Calculated properties

Q: What does ωB97X-D3(BJ) give for gaseous ScS⁻ (singlet, anion of: scandium monosulfide)?
A: The Sc–S separation is 2.171 Å.